Simulation summary

Crystal; Case; Functional; Remark; Energy relative to the polar orthorhombic Pca2_1 film [meV per formula unit]
tetragonal (P42/nmc) ZrO2 with Ba on 3.12% of the cation sites and compensating vacancies on 1.56% of the O sites; clamped to the polar phase's (001) plane at -1% biaxial strain, in its own lowest orientation, one quasi-random Zr31BaO63 cell; r2SCAN+rVV10; this method missed its lab check; 31.3
polar orthorhombic (Pca21) Hf₀.₅Zr₀.₅O₂ with Sc on 6.25% of the cation sites and compensating vacancies on 1.56% of the O sites; clamped to the polar phase's (001) plane at +3% biaxial strain, in its own lowest orientation, one quasi-random Hf15Zr15Sc2O63 cell; LDA; not checked against measurements; -22.8
ZrO₂ + 3.12 at.% Ca (cation basis), orthorhombic Pbca, antipolar, with 1.56% of O sites empty to balance the dopant charge; clamped to the polar phase's (111) plane at 0% biaxial strain, in its own lowest orientation, one quasi-random Zr31CaO63 cell; r²SCAN; not checked against measurements; -7.6
tetragonal (P42/nmc) ZrO2 with Y on 6.25% of the cation sites and compensating vacancies on 1.56% of the O sites; clamped to the polar phase's (111) plane at +1% biaxial strain, in its own lowest orientation, one quasi-random Zr30Y2O63 cell; LDA; the same calculation in r2SCAN+rVV10 missed its lab check; -16.3
non-polar orthorhombic (Pbcn) HfO2 with Al on 6.25% of the cation sites and compensating vacancies on 1.56% of the O sites; clamped to the polar phase's (001) plane at 0% biaxial strain, in its own lowest orientation, one quasi-random Hf30Al2O63 cell; r²SCAN; not checked against measurements; 36.5
monoclinic Hf₀.₅Zr₀.₅O₂, space group P21/c, doped with gallium (6.25% of cation sites) and containing 1.56% compensating oxygen vacancies; clamped to the polar phase's (001) plane at -3% biaxial strain, in its own lowest orientation, one quasi-random Hf15Zr15Ga2O63 cell; LDA; not checked against measurements; -31.4
tetragonal (P42/nmc) Hf0.5Zr0.5O2 with La on 6.25% of the cation sites and compensating vacancies on 1.56% of the O sites; clamped to the polar phase's (111) plane at +2% biaxial strain, in its own lowest orientation, one quasi-random Hf15Zr15La2O63 cell; r2SCAN+rVV10; "this method missed its lab check; the tetragonal cell is distorted, and is tetragonal only on average"; 6.7
polar orthorhombic (Pca21) ZrO₂ with Y on 6.25% of the cation sites and Ta on 6.25% of the cation sites; clamped to the polar phase's (001) plane at 0% biaxial strain, in its own lowest orientation, one quasi-random Zr28Y2Ta2O64 cell; r²SCAN; not checked against measurements; 0.0
ZrO₂:Ge (Pca2₁, Ge on 6.25% of cation sites); clamped to the polar phase's (001) plane at +2% biaxial strain, in its own lowest orientation, one quasi-random Zr30Ge2O64 cell; GGA-PBEsol; not checked against measurements; -9.8
tetragonal (P42/nmc) ZrO₂ doped with 6.25 at.% Si (cation basis); clamped to the polar phase's (001) plane at -2% biaxial strain, in its own lowest orientation, one quasi-random Zr30Si2O64 cell; r2SCAN+rVV10; this method missed its lab check; -52.4
Hf₀.₅Zr₀.₅O₂:Ce (Pca2₁, Ce on 6.25% of cation sites); clamped to the polar phase's (001) plane at 0% biaxial strain, in its own lowest orientation, one quasi-random Hf15Zr15Ce2O64 cell; GGA-PBEsol; not checked against measurements; 0.0
tetragonal (P42/nmc) phase of Hf₀.₅Zr₀.₅O₂ doped with Mg on 3.12% of cation sites, with 1.56% of the O sites vacant for charge compensation; clamped to the polar phase's (111) plane at 0% biaxial strain, in its own lowest orientation, one quasi-random Zr16Hf15MgO63 cell; GGA-PBEsol; the same calculation in r2SCAN+rVV10 missed its lab check; 35.9
polar orthorhombic (Pca21) HfO₂ with Mg on 3.12% of the cation sites and compensating vacancies on 1.56% of the O sites; clamped to the polar phase's (111) plane at +1% biaxial strain, in its own lowest orientation, one quasi-random Hf31MgO63 cell; GGA-PBEsol; not checked against measurements; 0.0
orthorhombic antipolar ZrO₂ (space group No. 61, Pbca) containing titanium on 6.25% of its cation sites; clamped to the polar phase's (111) plane at -2% biaxial strain, in its own lowest orientation, one quasi-random Zr30Ti2O64 cell; r2SCAN+rVV10; not checked against measurements; -20.8
monoclinic ZrO₂, space group P21/c, doped with scandium (6.25% of cation sites) and containing 1.56% compensating oxygen vacancies; clamped to the polar phase's (001) plane at -3% biaxial strain, in its own lowest orientation, one quasi-random Zr30Sc2O63 cell; r²SCAN; not checked against measurements; -39.3
P42/nmc Hf₀.₅Zr₀.₅O₂ containing 1.56% uncompensated V_O per O site; clamped to the polar phase's (001) plane at -2% biaxial strain, in its own lowest orientation, one quasi-random Hf16Zr16O63 cell; HSE06 on r2SCAN+rVV10 geometries; the same calculation in r2SCAN+rVV10 missed its lab check; 39.6
polar orthorhombic (Pca21) Hf0.5Zr0.5O2 with Si on 6.25% of the cation sites; clamped to the polar phase's (111) plane at -1% biaxial strain, in its own lowest orientation, one quasi-random Hf15Zr15Si2O64 cell; GGA-PBEsol; not checked against measurements; 0.0
monoclinic Hf₀.₅Zr₀.₅O₂, space group P21/c, doped with yttrium (6.25% of cation sites) and containing 1.56% compensating oxygen vacancies; clamped to the polar phase's (001) plane at -1% biaxial strain, in its own lowest orientation, one quasi-random Hf15Zr15Y2O63 cell; r2SCAN+rVV10; not checked against measurements; -15.2
HfO₂:Si (Pca2₁, Si on 6.25% of cation sites); clamped to the polar phase's (111) plane at +1% biaxial strain, in its own lowest orientation, one quasi-random Hf30Si2O64 cell; r²SCAN; not checked against measurements; 0.0
ZrO₂:Ce (Pca2₁, Ce on 6.25% of cation sites); clamped to the polar phase's (001) plane at 0% biaxial strain, in its own lowest orientation, one quasi-random Zr30Ce2O64 cell; r²SCAN; not checked against measurements; 0.0
monoclinic ZrO₂, space group P21/c, doped with aluminum (6.25% of cation sites) and containing 1.56% compensating oxygen vacancies; clamped to the polar phase's (111) plane at +2% biaxial strain, in its own lowest orientation, one quasi-random Zr30Al2O63 cell; LDA; "not checked against measurements; the polar phase is strongly distorted"; 9.9
orthorhombic antipolar Hf₀.₅Zr₀.₅O₂ (space group No. 61, Pbca) containing germanium on 6.25% of its cation sites; clamped to the polar phase's (111) plane at 0% biaxial strain, in its own lowest orientation, one quasi-random Hf15Zr15Ge2O64 cell; HSE06 on r2SCAN+rVV10 geometries; not checked against measurements; 25.1
monoclinic Hf₀.₅Zr₀.₅O₂, space group P21/c, doped with gadolinium (6.25% of cation sites) and containing 1.56% compensating oxygen vacancies; clamped to the polar phase's (001) plane at +1% biaxial strain, in its own lowest orientation, one quasi-random Hf15Zr15Gd2O63 cell; HSE06 on r2SCAN+rVV10 geometries; not checked against measurements; -46.0
monoclinic Hf₀.₅Zr₀.₅O₂, space group P21/c, doped with calcium (3.12% of cation sites) and containing 1.56% compensating oxygen vacancies; clamped to the polar phase's (001) plane at +3% biaxial strain, in its own lowest orientation, one quasi-random Zr16Hf15CaO63 cell; LDA; not checked against measurements; -104.9